Calculated properties

I4/mmm ZrH2(101) on P-4m2 Si3Ge(110) [diamond structure (100)], fit 2 / r2SCAN+rVV10 with HSE06 band edges (remark: this method failed a lab check: a barrier's change between two metals on one substrate) / Schottky barrier height for electrons: 0.303 eV / Schottky barrier height for holes: 0.522 eV
In (101) in contact with PbWO<sub>4</sub> (001) (scheelite structure) / r2SCAN+rVV10 with HSE06 band edges / Schottky barrier height for electrons: 0.914 eV
ScAlN<sub>2</sub> (010) [wurtzite (10-10)] covered by HfC (100) / r2SCAN+rVV10 with HSE06 band edges (remark: this method failed a lab check: a barrier's change between two metals on one substrate) / Schottky barrier height for electrons: 2.46 eV / Schottky barrier height for holes: 1.75 eV
Rh on ZnS (110) / r2SCAN with HSE06 band edges (remark: this method failed a lab check: a barrier's change between two contacts on one III–V crystal; this method failed a lab check: a barrier's change between two nitrides or other such compounds on Si or Ge) / Schottky barrier height for electrons: 1.43 eV / Schottky barrier height for holes: 1.93 eV